Within DFT (LDA), SbGa₂AlN₄ (P4̄2m, #111) is found to have a density of states within about 0.2 eV of the Fermi energy of 0.290 states/eV per atom.